DFT results

With r²SCAN, we obtain for monoclinic N3PTi [C2/c] a first-neighbor distance r(P–N) of 1.61 Å and a first-neighbor distance r(Ti–N) of 1.96 Å.
Calculations on NaInP2S7 [C2] with r²SCAN yield an enthalpy of formation of -0.58 eV atom⁻¹.
Calculations on La2Sc3Rh2 [C2/m] with r²SCAN yield an electric field gradient Vzz at La of -12.2 ×10²¹ V/m², an asymmetry parameter of the electric field gradient at La of 0.25, a La quadrupolar coupling constant CQ (absolute value) of 60.8 MHz, a highest pure quadrupole resonance frequency of lanthanum of 12.9 MHz, an electric field gradient Vzz at Rh of 6.76 ×10²¹ V/m² and an asymmetry parameter of the electric field gradient at Rh of 0.57.
With r2SCAN+rVV10, we obtain for tetragonal BiSbSrZn [I4/mmm] an enthalpy of formation of -0.64 eV atom⁻¹.
With r2SCAN+U, we obtain for trigonal Ba3MnO9Ti2 [P-3m1] a first-order pressure coefficient of the electronic gap of 41.1 meV/GPa, a calculated ∂Eg/∂(ln V) of -7.26 eV, a calculated volume deformation potential of the minimum direct band gap of -7.21 eV, a relative change in magnetic moment per unit volumetric strain, (dM/M)/(dV/V) of 0.72 and a bulk modulus −V(∂P/∂V) of 177 GPa.
With r2SCAN+rVV10, we obtain for monoclinic ordered Sr0.2Ca0.8Se [C2/m] a splitting of the top two valence bands of 0.00 eV.
With r²SCAN, we obtain for hexagonal CaInPt2 [P63/mmc] a wavelength of the dip in reflectivity of 560 nm and a dip reflectivity R_dip of 49 %.
Calculations on B8 BeTe with r²SCAN yield an electric field gradient Vzz at Be of 0.08 ×10²¹ V/m², an asymmetry parameter of the electric field gradient at Be of 0.00, a Be quadrupolar coupling constant CQ (absolute value) of 0.109 MHz and a highest pure quadrupole resonance frequency of beryllium of 0.054 MHz.
With r2SCAN+rVV10, we obtain for triclinic MgCPH6Cl3 [P1] a calculated Eg^dir of 5.40 eV.
Calculations on monoclinic B4EuO12Sc3 [C2/c] with r²SCAN yield a magnetic moment per atom of 0.30 μB/atom.
With r2SCAN+U+rVV10, we obtain for cubic Cl6Cs2SrTi [Fm-3m] a separation of the two highest valence bands in the VBM spin channel of 0.00 eV.
Calculations on LiGe2VO6 [P21/c] with r2SCAN+U yield a me* of 26.00 mₑ.